First-principles data

KZnP (P63/mmc) by r2SCAN+rVV10 -> shear elastic modulus 32 GPa, Young's modulus 77 GPa
MoAs₂Se (P1̄, no. 2) by r²SCAN -> shear elastic modulus 43 GPa, Young's modulus 105 GPa
Gd₁₅TiSi₈O₄₀ (P1, no. 1) by r²SCAN -> shear elastic modulus 56 GPa, Young's modulus 147 GPa
AuGaAl (F4̄3m, no. 216) by r²SCAN -> shear elastic modulus 31 GPa, Young's modulus 85 GPa
Ta2Fe3AlSb (Pnma) by r²SCAN -> shear elastic modulus 124 GPa, Young's modulus 310 GPa
Ra₂InSb₂F (P4₂/mcm, no. 132) by r2SCAN+rVV10 -> shear elastic modulus 19 GPa, Young's modulus 49 GPa
γ-LiFeO₂ (I4₁/amd, no. 141) by r2SCAN+U -> shear elastic modulus 90 GPa, Young's modulus 223 GPa
MgWSiN4 (R3) by r²SCAN -> shear elastic modulus 56 GPa, Young's modulus 149 GPa
RuOF₂ (Cc, no. 9) by r²SCAN -> shear elastic modulus 48 GPa, Young's modulus 115 GPa
Sc₂ZrTlP₂S₂ (P6₃/mmc, no. 194) by r²SCAN -> shear elastic modulus 45 GPa, Young's modulus 114 GPa
ilmenite NaSbO₃ by r²SCAN -> shear elastic modulus 41.9 GPa, Young's modulus 108 GPa
NaCo₂PtGeO₈ (C2/m, no. 12) by r²SCAN -> shear elastic modulus 42 GPa, Young's modulus 104 GPa
La₂GeTe (R3̄m, no. 166) by r²SCAN -> shear elastic modulus 33 GPa, Young's modulus 83 GPa
Sc₂V₃O₈ (P1̄, no. 2) by r2SCAN+U -> shear elastic modulus 76 GPa, Young's modulus 202 GPa
HfNb₃O₆ (R3̄, no. 148) by PBEsol -> shear elastic modulus 67 GPa, Young's modulus 174 GPa
TiFeOs2Al2 (P-3m1) by r²SCAN -> shear elastic modulus 96 GPa, Young's modulus 249 GPa